First-principles data

Calculations on Ag3 Ca6 Cu1 Mg2 (space group I4mm) with PET-OMat-S (machine-learned potential) yield an aggregate shear-wave velocity VS of 1.978 km/s and an elastic Debye temperature θD of 219.1 K.
With DFT-PBEsol, we obtain for In2Al5As7 (space group I-4m2) an aggregate shear-wave velocity VS of 2.841 km/s and an elastic Debye temperature θD of 325.6 K.